Simulation summary

In7RhSe20 in P1, (110) surface
functional: r2SCAN+rVV10
surface energy: 0.21 J/m2

skutterudite Co2Ge3S3 in R-3
functional: r²SCAN
shear modulus: 92 GPa
Young's modulus: 219 GPa

CrSi35C36 in P3m1
functional: r²SCAN
remark: the magnetic order is undecided
largest atomic moment: 1.72 μB
magnetisation: 0.03 T
lead of parallel spins over the best other order: -1 meV per magnetic atom

Ti8GeO3(CO3)15 in P1
functional: r2SCANh
volume: 11.8 Å³/atom

ZrTi3 in P63/mmc
functional: PBEsol
bulk modulus: 112 GPa

Y3InO in Pm-3m
functional: r²SCAN
volume: 21.7 Å³/atom

UHfTa2C4 in R3m
functional: r²SCAN
remark: the magnetic order is undecided
largest atomic moment: 1.10 μB
magnetisation: 0.16 T
size of the spin polarisation at Fermi level: 18 %
lead of parallel spins over the best other order: 1 meV per magnetic atom

Bi7Cu16HfO32 in C2
functional: r2SCAN+U
density: 8.26 g/cm³
energy above competing phases: 31 meV/atom
states at Fermi level: 0.16 per eV per atom